{"compound": "ScTa3N6", "space_group": "Ia-3", "system": "(111) surface", "method": "r²SCAN", "ionisation energy [eV]": 5.9}
{"compound": "needle-like strontium hafnium selenide", "system": "(101)-oriented surface", "method": "r²SCAN+rVV10", "ionisation energy [eV]": 5.5}